Calculated properties

Within hybrid DFT (HSE06), V_O with 2 added H near the a-Al2O3/a-InGaZnO4 interface (within non-crystalline Al2O3, 1.2 Å from interface no. 1) (remark: one site in one model; the passivant doesn't stay bonded at the defect; its depth differs with its charge; this method missed its lab check) is found to have an isotropic Ga-69 hyperfine coupling of the atom with the most spin (charge state +3) of 3112.2 MHz.
Within PBEsol on rescaled r2SCAN geometries (VASP), S on P's site at the intrinsic stacking fault on (111) in GaP in F-43m (charge +1, relative to its site in the bulk on the polar fault's lower-energy side) (remark: not checked against measurements; uncertain by about 0.005 eV from the potential step across the fault) is found to have a site energy (0.4 Å from the fault's middle towards the anion face, in hexagonal stacking) of -0.012 eV and a site energy (2.8 Å from the fault's middle towards the cation face, in hexagonal stacking) of -0.010 eV.
an O vacancy decorated with NH near the interface of amorphous HfO2 on amorphous In2O3 (within non-crystalline In2O3, 2.4 Å from interface no. 1) was studied in hybrid DFT (HSE06) (remark: one site in one model; the passivant doesn't stay bonded at the defect), where its net spin moment (charge state +4) equals 2 μB and its largest Hirshfeld spin of one atom, on N (charge state +4) equals 0.97 μB.
oxygen interstitial (O_i) in amorphous In-Ga oxide with In:Ga = 2:1 (peroxide-type site, coordination in charge state 0: O_a (Ga 1.98 Å, In 2.26 Å), O_b (In 2.22 Å, In 2.24 Å)) was studied in DD-PBE0 (remark: a learned potential made the glass; not checked against measurements, and a related check on crystals missed; a single hole may be bound too weakly; one site in one model), where its effective correlation energy U equals -0.85 eV.